At the mBEEF level, AgAuYMg in F-43m shows a formation energy of -0.7 eV per atom.

At the PET-OMat-S (machine-learned potential) level, BaAlGaSiSe6 in P1 shows a shear modulus (Hill average) of 13.13 GPa, a Young's modulus (Hill average) of 32.89 GPa, a highest zone-centre vibration of the computed cell of 421.1 cm⁻¹, a Poisson's ratio (Hill average) of 0.253, a longitudinal speed of sound in a polycrystal of 3.010 km/s and a transverse speed of sound in a polycrystal of 1.731 km/s.

At the DFT-HSE06 level, La2Al2SeS3 in Pm shows a formation energy of -1.6 eV per atom.

At the EV93 level, Ag3As11 in Cm (-1% biaxial strain in the (001) plane) shows a calculated smallest direct gap of 0.832 eV.

According to r2SCAN+D3(BJ), PtNa2I6 in R-3 has a hole mass (harmonic mean over directions) of 0.642 m_e.

According to OFR2, Hg3CdSe4 in P-43m has a volume of 29 Å³ per atom.

At the DFT-r2SCAN level, Cd5S4Se in Cm shows a hole mass (harmonic mean over directions) of 0.353 m_e.

According to DD-RSH-CAM, MgBaAsH in P3m1 (in the BaMgSbH lattice) has a calculated band gap of 2.1 eV.

At the OFR2 level, Ga2Al3PBi4 in R3m (remark: doubtful: it includes the strain energy of another functional's geometry) shows a formation energy of 0.0 eV per atom.

At the SevenNet-0 (machine-learned potential) level, Al2Ga2InAs5 in I-4m2 (ε_[110] = +1.5%, uniaxial) (remark: without LO-TO splitting) shows a highest zone-center phonon of 324 cm⁻¹.

According to MACE-MPA-0 (machine-learned potential), Ru2V in Immm ((100)-plane biaxial strain: +1.6%) has a lowest optical phonon at the zone centre (negative if imaginary) of 38.42 cm⁻¹.

At the r2SCAN+D3(BJ) level, Pt3HfS8 in P-3m1 (in the TiPt3S8 lattice) shows a lowest optical phonon at the zone centre (negative if imaginary) of 23.72 cm⁻¹.